Computed values

compound & system & theory & remark & result \\
\hline
Al/Pt-terminated B20 PtAl(100) with a flat, clean surface & cut with its top layer 0.92 Å above the next (Al/Pt) layer, termination variant 1, primitive surface cell & PBEsol + Boltzmann transport & the same calculation in r2SCAN missed its lab check on pure metals; leaves out conduction by topological surface states & 1 − p, with p the Fuchs specularity parameter (0 for specular reflection) 0.409; resistivity increase due to surface scattering times film thickness, per surface, for thick films, averaged over the direction of current flow 28.59 μΩ cm nm; thick-film resistivity increase times thickness per surface for current along the lower-resistivity of two perpendicular in-plane axes 27.24 μΩ cm nm; surface-scattering resistivity contribution times thickness, per surface of a thick film, with current along the more resistive of two perpendicular in-plane directions 29.94 μΩ cm nm; complement of the specularity parameter, 1 - p, before structural relaxation (0 for specular scattering) 0.388; Δρ·d per surface, thick-film limit, p = 0 69.94 μΩ cm nm \\
F/Ir(100) (fcc Ir) at 7.6 F atoms/nm² after random deposition and annealing & mean of 2 samples, 118 Å² surface cell & PBEsol + Boltzmann transport & the same calculation in r2SCAN missed its lab check & 1 − p, with p the Fuchs specularity parameter (0 for specular reflection) 0.802; excess resistivity × film thickness per surface, thick-film limit 5.89 μΩ cm nm \\
Cl adsorbed on L1_2-Al$_3$Lu(111) (one atom per surface cell) & 120 Å² surface cell & r2SCAN + Boltzmann transport & this method missed its lab check on pure metals & 1 − p, with p the Fuchs specularity parameter (0 for specular reflection) 0.658; excess resistivity × film thickness per surface, thick-film limit 14.45 μΩ cm nm; diffuse-scattering cross-section of a single defect 2.1 Å²; increase in ρt over the clean surface, normalized to 1 defect per nm² 0.46 μΩ cm nm \\
CsCl-type RhAl(110) under a thin melt-quenched SiO2 layer deposited with about 4 extra O atoms per nm² & layer of 43 atoms per nm², mean of 2 samples, 100 Å² surface cell & r2SCAN + Boltzmann transport & this method missed its lab check on pure metals; a learned potential made the layer; a wider cell would probably scatter more & 1 − p, with p the Fuchs specularity parameter (0 for specular reflection) 0.287; resistivity increase due to surface scattering times film thickness, per surface, for thick films, averaged over the direction of current flow 8.13 μΩ cm nm; excess resistivity × film thickness per surface, thick-film limit, for current flow along [001] 9.25 μΩ cm nm; excess resistivity × film thickness per surface, thick-film limit, for current flow along [1$\bar{1}$0] 7.06 μΩ cm nm \\
F-covered NiAl(110) (CsCl structure type), 7.5 F atoms nm⁻², random deposition followed by annealing & mean of 2 samples, 93 Å² surface cell & r2SCAN + Boltzmann transport & this method missed its lab check on pure metals & 1 − p, with p the Fuchs specularity parameter (0 for specular reflection) 0.756; resistivity increase due to surface scattering times film thickness, per surface, for thick films, averaged over the direction of current flow 10.47 μΩ cm nm; excess resistivity × film thickness per surface, thick-film limit, for current flow along [001] 7.43 μΩ cm nm; excess resistivity × film thickness per surface, thick-film limit, for current flow along [1$\bar{1}$0] 13.52 μΩ cm nm \\
CsCl-type RuAl(110) with one adsorbed Si atom per cell & 101 Å² surface cell & r2SCAN + Boltzmann transport & this method missed its lab check on pure metals & 1 − p, with p the Fuchs specularity parameter (0 for specular reflection) 0.548; resistivity increase due to surface scattering times film thickness, per surface, for thick films, averaged over the direction of current flow 5.98 μΩ cm nm; excess resistivity × film thickness per surface, thick-film limit, for current flow along [001] 1.98 μΩ cm nm; excess resistivity × film thickness per surface, thick-film limit, for current flow along [1$\bar{1}$0] 9.97 μΩ cm nm; diffuse-scattering cross-section of a single defect 13.8 Å²; increase in ρt over the clean surface, normalized to 1 defect per nm² 1.50 μΩ cm nm \\
D513 Ni2Al3(11-20) with one adsorbed Cl atom per cell & 135 Å² surface cell & PBEsol + Boltzmann transport & the same calculation in r2SCAN missed its lab check on pure metals & 1 − p, with p the Fuchs specularity parameter (0 for specular reflection) 0.362; resistivity increase due to surface scattering times film thickness, per surface, for thick films, averaged over the direction of current flow 10.05 μΩ cm nm; excess resistivity × film thickness per surface, thick-film limit, for current flow along [0001] 10.64 μΩ cm nm; excess resistivity × film thickness per surface, thick-film limit, for current flow along [1$\bar{1}$00] 9.46 μΩ cm nm; diffuse-scattering cross-section of a single defect 34.0 Å²; increase in ρt over the clean surface, normalized to 1 defect per nm² 9.45 μΩ cm nm \\
bcc-W(100) + 1 O adatom/cell & 161 Å² surface cell & LAK + Boltzmann transport & the same calculation in r2SCAN missed its lab check; the bare face reconstructs in this cell & 1 − p, with p the Fuchs specularity parameter (0 for specular reflection) 0.513; excess resistivity × film thickness per surface, thick-film limit 11.76 μΩ cm nm; diffuse-scattering cross-section of a single defect 24.3 Å²; increase in ρt over the clean surface, normalized to 1 defect per nm² 5.57 μΩ cm nm \\
N/Cu(110) (fcc Cu) at 7.4 N atoms/nm² after random deposition and annealing & mean of 2 samples, 108 Å² surface cell & LAK + Boltzmann transport & the same calculation in r2SCAN missed its lab check & 1 − p, with p the Fuchs specularity parameter (0 for specular reflection) 0.848; resistivity increase due to surface scattering times film thickness, per surface, for thick films, averaged over the direction of current flow 11.18 μΩ cm nm; excess resistivity × film thickness per surface, thick-film limit, for current flow along [1$\bar{1}$0] 11.98 μΩ cm nm; excess resistivity × film thickness per surface, thick-film limit, for current flow along [001] 10.38 μΩ cm nm \\
Si-terminated B20 CoSi(111) with a flat, clean surface & cut with its top layer 0.24 Å above the next (Co) layer, primitive surface cell & PBEsol + Boltzmann transport & the same calculation in r2SCAN missed its lab check on pure metals; leaves out conduction by topological surface states; a lower electronic state was found but not used & 1 − p, with p the Fuchs specularity parameter (0 for specular reflection) 0.536; excess resistivity × film thickness per surface, thick-film limit 106.83 μΩ cm nm; complement of the specularity parameter, 1 - p, before structural relaxation (0 for specular scattering) 0.556; Δρ·d per surface, thick-film limit, p = 0 199.33 μΩ cm nm \\
O-covered IrAl(110) (CsCl structure type), 15.8 O atoms nm⁻², random deposition followed by annealing & mean of 2 samples, 101 Å² surface cell & r2SCAN + Boltzmann transport & this method missed its lab check on pure metals; a wider cell would probably scatter more & 1 − p, with p the Fuchs specularity parameter (0 for specular reflection) 0.497; resistivity increase due to surface scattering times film thickness, per surface, for thick films, averaged over the direction of current flow 21.59 μΩ cm nm; excess resistivity × film thickness per surface, thick-film limit, for current flow along [001] 15.04 μΩ cm nm; excess resistivity × film thickness per surface, thick-film limit, for current flow along [1$\bar{1}$0] 27.90 μΩ cm nm \\
face-centred cubic iridium (111) with a thin melt-quenched Si$_3$N$_4$ cap layer & layer of 48 atoms per nm², mean of 2 samples, 102 Å² surface cell & PBEsol + Boltzmann transport & the same calculation in r2SCAN missed its lab check; a learned potential made the layer & 1 − p, with p the Fuchs specularity parameter (0 for specular reflection) 0.813; excess resistivity × film thickness per surface, thick-film limit 4.78 μΩ cm nm \\
C54 TiSi2(001) under a thin melt-quenched TaN layer & layer of 45 atoms per nm², mean of 2 samples, 157 Å² surface cell, with a the shortest axis and c the longest & r2SCAN + Boltzmann transport & this method missed its lab check on pure metals; a learned potential made the layer; the bare face reconstructs in this cell & 1 − p, with p the Fuchs specularity parameter (0 for specular reflection) 0.814; resistivity increase due to surface scattering times film thickness, per surface, for thick films, averaged over the direction of current flow 13.37 μΩ cm nm; excess resistivity × film thickness per surface, thick-film limit, for current flow along [100] 14.78 μΩ cm nm; excess resistivity × film thickness per surface, thick-film limit, for current flow along [010] 11.95 μΩ cm nm \\
Si-terminated C54 TiSi2(010) with one adsorbed H atom per cell & cut with its top layer 0.72 Å above the next (Ti) layer, 163 Å² surface cell, with a the shortest axis and c the longest & r2SCAN + Boltzmann transport & this method missed its lab check on pure metals; the bare face reconstructs in this cell & 1 − p, with p the Fuchs specularity parameter (0 for specular reflection) 0.539; resistivity increase due to surface scattering times film thickness, per surface, for thick films, averaged over the direction of current flow 10.43 μΩ cm nm; excess resistivity × film thickness per surface, thick-film limit, for current flow along [100] 7.37 μΩ cm nm; excess resistivity × film thickness per surface, thick-film limit, for current flow along [001] 13.58 μΩ cm nm; diffuse-scattering cross-section of a single defect 17.4 Å²; increase in ρt over the clean surface, normalized to 1 defect per nm² 3.37 μΩ cm nm \\
Ru/NiSi(010), MnP-type substrate, one adsorbed Ru atom per cell & 114 Å² surface cell & PBEsol + Boltzmann transport & the same calculation in r2SCAN missed its lab check on pure metals & 1 − p, with p the Fuchs specularity parameter (0 for specular reflection) 0.718; resistivity increase due to surface scattering times film thickness, per surface, for thick films, averaged over the direction of current flow 15.60 μΩ cm nm; excess resistivity × film thickness per surface, thick-film limit, for current flow along [100] 11.52 μΩ cm nm; excess resistivity × film thickness per surface, thick-film limit, for current flow along [001] 19.67 μΩ cm nm; diffuse-scattering cross-section of a single defect 36.9 Å²; increase in ρt over the clean surface, normalized to 1 defect per nm² 8.02 μΩ cm nm \\
Rh-terminated RhAl(111) surface, CsCl structure type, atomically flat and clean & primitive surface cell & LAK + Boltzmann transport & the same calculation in r2SCAN missed its lab check on pure metals & 1 − p, with p the Fuchs specularity parameter (0 for specular reflection) 0.471; excess resistivity × film thickness per surface, thick-film limit 13.86 μΩ cm nm; complement of the specularity parameter, 1 - p, before structural relaxation (0 for specular scattering) 0.471; Δρ·d per surface, thick-film limit, p = 0 29.40 μΩ cm nm \\
O-covered PtSi(010) (MnP structure type), 15.0 O atoms nm⁻², random deposition followed by annealing & mean of 2 samples, 134 Å² surface cell & LAK + Boltzmann transport & the same calculation in r2SCAN missed its lab check on pure metals & 1 − p, with p the Fuchs specularity parameter (0 for specular reflection) 0.769; resistivity increase due to surface scattering times film thickness, per surface, for thick films, averaged over the direction of current flow 22.02 μΩ cm nm; excess resistivity × film thickness per surface, thick-film limit, for current flow along [100] 20.63 μΩ cm nm; excess resistivity × film thickness per surface, thick-film limit, for current flow along [001] 23.41 μΩ cm nm \\
clean, flat (001) facet of C11b-structured WSi$_2$ with Si termination & cut with its top layer 1.32 Å above the next (Si) layer, primitive surface cell & PBEsol + Boltzmann transport & the same calculation in r2SCAN missed its lab check on pure metals & 1 − p, with p the Fuchs specularity parameter (0 for specular reflection) 0.007; excess resistivity × film thickness per surface, thick-film limit 0.37 μΩ cm nm; complement of the specularity parameter, 1 - p, before structural relaxation (0 for specular scattering) 0.007; Δρ·d per surface, thick-film limit, p = 0 53.19 μΩ cm nm \\
θ-CuAl$_2$(110) (Al-term.) + 1 O(ads) per cell & cut with its top layer 1.35 Å above the next (Al) layer, termination variant 1, 163 Å² surface cell & r2SCAN + Boltzmann transport & this method missed its lab check on pure metals & 1 − p, with p the Fuchs specularity parameter (0 for specular reflection) 0.554; resistivity increase due to surface scattering times film thickness, per surface, for thick films, averaged over the direction of current flow 7.25 μΩ cm nm; excess resistivity × film thickness per surface, thick-film limit, for current flow along [001] 5.77 μΩ cm nm; excess resistivity × film thickness per surface, thick-film limit, for current flow along [1$\bar{1}$0] 8.75 μΩ cm nm; diffuse-scattering cross-section of a single defect 27.3 Å²; increase in ρt over the clean surface, normalized to 1 defect per nm² 3.57 μΩ cm nm \\
O-adsorbed hcp Ru(10$\bar{1}$0) surface with one O adatom per surface cell & cut with its top layer 0.78 Å above the next, 92 Å² surface cell & PBEsol + Boltzmann transport & the same calculation in r2SCAN missed its lab check & 1 − p, with p the Fuchs specularity parameter (0 for specular reflection) 0.655; resistivity increase due to surface scattering times film thickness, per surface, for thick films, averaged over the direction of current flow 4.44 μΩ cm nm; excess resistivity × film thickness per surface, thick-film limit, for current flow along [1$\bar{2}$10] 5.50 μΩ cm nm; excess resistivity × film thickness per surface, thick-film limit, for current flow along [0001] 3.38 μΩ cm nm; diffuse-scattering cross-section of a single defect 19.4 Å²; increase in ρt over the clean surface, normalized to 1 defect per nm² 1.32 μΩ cm nm \\
Al-terminated θ-CuAl2(110) under a thin melt-quenched Ru layer & layer of 30 atoms per nm², mean of 2 samples, cut with its top layer 1.35 Å above the next (Al) layer, termination variant 1, 163 Å² surface cell & PBEsol + Boltzmann transport & the same calculation in r2SCAN missed its lab check on pure metals; a learned potential made the layer; so thin a layer can crystallize, which makes the result depend on the cell & 1 − p, with p the Fuchs specularity parameter (0 for specular reflection) 0.903; resistivity increase due to surface scattering times film thickness, per surface, for thick films, averaged over the direction of current flow 11.28 μΩ cm nm; excess resistivity × film thickness per surface, thick-film limit, for current flow along [001] 10.73 μΩ cm nm; excess resistivity × film thickness per surface, thick-film limit, for current flow along [1$\bar{1}$0] 11.81 μΩ cm nm \\
bcc Mo(111) roughened by a half-monolayer strip of its own atoms between two straight steps & steps about 11.6 Å apart, 103 Å² surface cell & PBEsol + Boltzmann transport & the same calculation in r2SCAN missed its lab check & 1 − p, with p the Fuchs specularity parameter (0 for specular reflection) 0.855; resistivity increase due to surface scattering times film thickness, per surface, for thick films, averaged over the direction of current flow 9.63 μΩ cm nm; per-surface coefficient of the 1/thickness term in thick-film resistivity along [10$\bar{1}$], parallel to the step edges 9.66 μΩ cm nm; per-surface coefficient of the 1/thickness term in thick-film resistivity along [1$\bar{2}$1], across the steps 9.59 μΩ cm nm \\
L12 Al3Zr(111) with a flat, clean surface & primitive surface cell & r2SCAN + Boltzmann transport & this method missed its lab check on pure metals & 1 − p, with p the Fuchs specularity parameter (0 for specular reflection) 0.489; excess resistivity × film thickness per surface, thick-film limit 8.58 μΩ cm nm; complement of the specularity parameter, 1 - p, before structural relaxation (0 for specular scattering) 0.507; Δρ·d per surface, thick-film limit, p = 0 17.56 μΩ cm nm \\
Pd/Si-terminated Fe2P-type Pd2Si(0001) with 8.3 O atoms per nm², deposited at random and annealed & mean of 2 samples, cut with its top layer 1.75 Å above the next (Pd/Si) layer, termination variant 1, 145 Å² surface cell & LAK + Boltzmann transport & the same calculation in r2SCAN missed its lab check on pure metals & 1 − p, with p the Fuchs specularity parameter (0 for specular reflection) 0.621; excess resistivity × film thickness per surface, thick-film limit 29.85 μΩ cm nm \\
Pmmn Cu3Al(100) roughened by a half-monolayer strip of its own atoms between two straight steps & steps about 15.4 Å apart, 138 Å² surface cell, with the a axis shorter than b & r2SCAN + Boltzmann transport & this method missed its lab check on pure metals & 1 − p, with p the Fuchs specularity parameter (0 for specular reflection) 0.436; resistivity increase due to surface scattering times film thickness, per surface, for thick films, averaged over the direction of current flow 7.30 μΩ cm nm; per-surface coefficient of the 1/thickness term in thick-film resistivity along [001], parallel to the step edges 5.14 μΩ cm nm; per-surface coefficient of the 1/thickness term in thick-film resistivity along [010], across the steps 9.46 μΩ cm nm \\
Cl/OsAl(110), CsCl-type substrate, one adsorbed Cl atom per cell & 102 Å² surface cell & r2SCAN + Boltzmann transport & this method missed its lab check on pure metals; the bare face reconstructs in this cell & 1 − p, with p the Fuchs specularity parameter (0 for specular reflection) 0.678; resistivity increase due to surface scattering times film thickness, per surface, for thick films, averaged over the direction of current flow 7.42 μΩ cm nm; excess resistivity × film thickness per surface, thick-film limit, for current flow along [001] 3.47 μΩ cm nm; excess resistivity × film thickness per surface, thick-film limit, for current flow along [1$\bar{1}$0] 11.37 μΩ cm nm; diffuse-scattering cross-section of a single defect 10.1 Å²; increase in ρt over the clean surface, normalized to 1 defect per nm² 1.11 μΩ cm nm \\
Mo/Si-terminated A15 Mo3Si(100) with 15.7 O atoms per nm², deposited at random and annealed & mean of 2 samples, 95 Å² surface cell & r2SCAN + Boltzmann transport & this method missed its lab check on pure metals & 1 − p, with p the Fuchs specularity parameter (0 for specular reflection) 0.765; resistivity increase due to surface scattering times film thickness, per surface, for thick films, averaged over the direction of current flow 15.27 μΩ cm nm; thick-film resistivity increase times thickness per surface for current along the lower-resistivity of two perpendicular in-plane axes 14.93 μΩ cm nm; surface-scattering resistivity contribution times thickness, per surface of a thick film, with current along the more resistive of two perpendicular in-plane directions 15.62 μΩ cm nm \\
fluorite AuAl2(110) under a thin melt-quenched SiO2 layer & layer of 39 atoms per nm², mean of 2 samples, 153 Å² surface cell & LAK + Boltzmann transport & the same calculation in r2SCAN missed its lab check on pure metals; a learned potential made the layer; the bare face reconstructs in this cell & 1 − p, with p the Fuchs specularity parameter (0 for specular reflection) 0.825; resistivity increase due to surface scattering times film thickness, per surface, for thick films, averaged over the direction of current flow 14.66 μΩ cm nm; excess resistivity × film thickness per surface, thick-film limit, for current flow along [1$\bar{1}$0] 14.73 μΩ cm nm; excess resistivity × film thickness per surface, thick-film limit, for current flow along [001] 14.59 μΩ cm nm \\
Al-terminated CsCl-type NiAl(100) under a thin melt-quenched Si3N4 layer & layer of 48 atoms per nm², mean of 2 samples, 131 Å² surface cell & PBEsol + Boltzmann transport & the same calculation in r2SCAN missed its lab check on pure metals; a learned potential made the layer & 1 − p, with p the Fuchs specularity parameter (0 for specular reflection) 0.796; excess resistivity × film thickness per surface, thick-film limit 9.13 μΩ cm nm \\
SiO$_2$/ScAl(110) interface with a thin melt-quenched SiO$_2$ layer on CsCl-type ScAl & layer of 40 atoms per nm², mean of 2 samples, 128 Å² surface cell & PBEsol + Boltzmann transport & the same calculation in r2SCAN missed its lab check on pure metals; a learned potential made the layer; the bare face reconstructs in this cell & 1 − p, with p the Fuchs specularity parameter (0 for specular reflection) 0.450; resistivity increase due to surface scattering times film thickness, per surface, for thick films, averaged over the direction of current flow 17.07 μΩ cm nm; excess resistivity × film thickness per surface, thick-film limit, for current flow along [001] 15.61 μΩ cm nm; excess resistivity × film thickness per surface, thick-film limit, for current flow along [1$\bar{1}$0] 18.47 μΩ cm nm \\
atomically flat, clean C40 NbSi$_2$ (10$\bar{1}$0) surface with Si termination & cut with its top layer 0.66 Å above the next (Si) layer, termination variant 1, primitive surface cell & PBEsol + Boltzmann transport & the same calculation in r2SCAN missed its lab check on pure metals & 1 − p, with p the Fuchs specularity parameter (0 for specular reflection) 0.279; resistivity increase due to surface scattering times film thickness, per surface, for thick films, averaged over the direction of current flow 9.01 μΩ cm nm; excess resistivity × film thickness per surface, thick-film limit, for current flow along [1$\bar{2}$10] 8.08 μΩ cm nm; excess resistivity × film thickness per surface, thick-film limit, for current flow along [0001] 9.95 μΩ cm nm; complement of the specularity parameter, 1 - p, before structural relaxation (0 for specular scattering) 0.264; Δρ·d per surface, thick-film limit, p = 0 32.24 μΩ cm nm \\
Si-terminated MnP-type NiSi(001) under a thin melt-quenched TiN layer & layer of 45 atoms per nm², mean of 2 samples, cut with its top layer 0.59 Å above the next (Ni) layer, 103 Å² surface cell & LAK + Boltzmann transport & the same calculation in r2SCAN missed its lab check on pure metals; a learned potential made the layer; the bare face reconstructs in this cell; so thin a layer can crystallize, which makes the result depend on the cell & 1 − p, with p the Fuchs specularity parameter (0 for specular reflection) 0.668; resistivity increase due to surface scattering times film thickness, per surface, for thick films, averaged over the direction of current flow 11.98 μΩ cm nm; excess resistivity × film thickness per surface, thick-film limit, for current flow along [010] 16.40 μΩ cm nm; excess resistivity × film thickness per surface, thick-film limit, for current flow along [100] 7.60 μΩ cm nm \\